{"formula": "amorphous InGaZnO4 of low density (5.24 g/cm³)", "case": "O atom (bonded to 3 In and 1 Ga; 2.72 Å from the defect) at an O vacancy holding one H (charge -1; as H on metal; the missing O was bonded to 1 In, 1 Ga and 1 Zn; nearest metals Ga at 1.8 Å, Zn at 2.1 Å, In at 2.3 Å, Zn at 2.9 Å and Zn at 3.2 Å)", "xc": "HSE06 on r²SCAN geometries", "remark": "such values missed their lab check; a learned potential made the glass; it may ionize in a larger cell; metals trap two of the electrons, and in HSE06 such forms are almost never as stable as charge +1", "C_Q(¹⁷O) [MHz]": 3.89}